Simulation summary

compound	space group	system	functional	remark	result
Zr2CN	P4/mmm	neutral carbon self-interstitial (C(i)), 32-atom cell	rSCAN	-	density of states within about 0.4 eV of the Fermi level 0.242 states/eV per atom
WIr3O8	R-3	nitrogen at the oxygen position (NO) (next to 3 Ir), 12.5% N	revPBE	-	density of states within about 0.4 eV of the Fermi level 0.250 states/eV per atom
FeCo2Ni	P3m1	neutral vacant cobalt site (VCo) (next to 9 Co and 3 Fe), 36-atom cell	r²SCAN	-	density of states within about 0.4 eV of the Fermi level 0.779 states/eV per atom; spin polarisation near the Fermi level -63.33 %; net spin moment of the cell 60.76 μB; largest spin moment on one atom 2.840 μB
InCrFe2O4Cl4	-	sheet	GGA-PBE	not the ground state	density of states within about 0.4 eV of the Fermi level 0.419 states/eV per atom; spin polarisation near the Fermi level -21.28 %; largest spin moment on one atom 3.548 μB; energy of mixing from InCr3O4Cl4 and InFe3O4Cl4 as such sheets -7.159 meV/atom
WMo2C3	P-6m2	neutral vacant tungsten site (VW), 24-atom cell	r²SCAN	-	density of states within about 0.4 eV of the Fermi level 0.274 states/eV per atom
Mn3Co2Ni7	P2/m	neutral Ni vacancy (site 2 of 5), 24-atom cell	r²SCAN	-	density of states within about 0.4 eV of the Fermi level 0.684 states/eV per atom; spin polarisation near the Fermi level -47.48 %; net spin moment of the cell 38.45 μB; largest spin moment on one atom 3.608 μB
TaWMo2Si8	Pmmm	-	r²SCAN	-	density of states within about 0.4 eV of the Fermi level 0.200 states/eV per atom
RuCuAl4	R-3m	neutral Cu vacancy, 24-atom cell	GGA-PBE	-	density of states within about 0.4 eV of the Fermi level 0.402 states/eV per atom
HfZrTi2N4	I-4m2	neutral N vacancy (next to 1 Hf, 3 Ti and 2 Zr), 32-atom cell	GGA-PBE	-	density of states within about 0.4 eV of the Fermi level 0.422 states/eV per atom
Pt2NiAgAl4	Amm2	-	GGA-PBE	-	density of states within about 0.4 eV of the Fermi level 0.296 states/eV per atom
TiTaAl6	P4/mmm	neutral N interstitial, 32-atom cell	GGA-PBEsol	-	density of states within about 0.4 eV of the Fermi level 0.292 states/eV per atom
TaIrO4	Pmn2_1	vanadium at the tantalum position, 1 in 4	vdW-DF-cx	-	density of states within about 0.4 eV of the Fermi level 0.362 states/eV per atom; spin polarisation near the Fermi level 20.17 %; net spin moment of the cell 1.61 μB; largest spin moment on one atom 1.616 μB
KSc3VP4	P-43m	neutral vacant potassium site (Va(K)), 36-atom cell	DFT-LDA	doubtful	density of states within about 0.4 eV of the Fermi level 0.924 states/eV per atom
Cr3Ga	Pm-3n	Ge substituting for Ga, 1 in 8	GGA-PBE	-	density of states within about 0.4 eV of the Fermi level 0.662 states/eV per atom
V2H	I4_1/amd	nitrogen at the hydrogen position (N(H)), 25% N	r²SCAN	-	density of states within about 0.4 eV of the Fermi level 0.499 states/eV per atom
HfMoCN	P3m1	-	GGA-PBEsol	-	density of states within about 0.4 eV of the Fermi level 0.352 states/eV per atom
ReRuB4	P-6m2	neutral vacant boron site (VB) (site 1 of 2), 24-atom cell	revTPSS	-	density of states within about 0.4 eV of the Fermi level 0.286 states/eV per atom
Mg3PdCu8	P-4m2	neutral vacant copper site (VCu) (12-fold site), 24-atom cell	GGA-PBEsol	-	density of states within about 0.4 eV of the Fermi level 0.348 states/eV per atom
Sn2S3Te	P3m1	-	AM05	-	density of states within about 0.4 eV of the Fermi level 0.253 states/eV per atom
CsCl-type RuSi	-	-	DFT-LDA	-	density of states within about 0.4 eV of the Fermi level 0.159 states/eV per atom
A15 V3Si	Pm-3n	Hf substituting for V, 1 in 24	LAK	-	density of states within about 0.4 eV of the Fermi level 1.105 states/eV per atom
Nb2WMoS8	Pmm2	tantalum at the molybdenum position (TaMo), 1 in 4	r2SCAN+rVV10	doubtful	density of states within about 0.4 eV of the Fermi level 0.430 states/eV per atom
TaTi3Si4	Pmmm	-	AM05	-	density of states within about 0.4 eV of the Fermi level 0.599 states/eV per atom
Ge2Si2C	R3m	gallium at the silicon position (GaSi) (site 1 of 4), 25% Ga	GFN1-xTB (tight binding)	-	density of states within about 0.4 eV of the Fermi level 0.221 states/eV per atom
SrCuSb	P6_3/mmc	neutral vacant antimony site (VSb), 24-atom cell	r²SCAN	doubtful	density of states within about 0.4 eV of the Fermi level 0.199 states/eV per atom
B19GeAl4Sb24	P3m1	-	PBE+D3(BJ)	-	density of states within about 0.4 eV of the Fermi level 0.136 states/eV per atom
Ti3AlCrN5	Cm	-	TPSS	-	density of states within about 0.4 eV of the Fermi level 0.376 states/eV per atom; spin polarisation near the Fermi level -3.78 %; largest spin moment on one atom 1.952 μB
MnP-type PtSi	-	zinc at the platinum position (ZnPt), 6.25% Zn	GGA-PBEsol	-	density of states within about 0.4 eV of the Fermi level 0.255 states/eV per atom
RuO2	P4_2/mnm	aluminum at the ruthenium position (AlRu), 1 in 8	r²SCAN	-	density of states within about 0.4 eV of the Fermi level 0.590 states/eV per atom
YNiC2	Amm2	palladium at the nickel position (PdNi), 1 in 8	GGA-PBEsol	-	density of states within about 0.4 eV of the Fermi level 0.311 states/eV per atom
Co2Sb	P4/nmm	-	GGA-PBEsol	-	density of states within about 0.4 eV of the Fermi level 1.345 states/eV per atom; spin polarisation near the Fermi level -42.85 %; largest spin moment on one atom 0.949 μB
Ag2F	P-3m1	oxygen at the fluorine position (OF), 1 in 9	WC	-	density of states within about 0.4 eV of the Fermi level 0.117 states/eV per atom